At the TASK on r2SCAN geometries level, P42/mnm SnO2 with [W_Sn] = 1.7×10²¹ cm⁻³ (6.25% of Sn sites) (periodic charge-neutral doping, pristine r2SCAN lattice constants, SOC not included) (remark: not checked against measurements; dopant states pin the Fermi level, so the carrier count is an estimate) shows a mean energy of the second-lowest majority-spin W d level in the conduction band (above the valence band edge) of 4.16 eV, a bottom of the second-lowest majority-spin W d level in the conduction band (above the valence band edge) of 4.13 eV, a top of the second-lowest majority-spin W d level in the conduction band (above the valence band edge) of 4.19 eV, a filling of the second-lowest majority-spin W d level in the conduction band of 0.0 % and a share on W of the second-lowest majority-spin W d level in the conduction band of 75 %.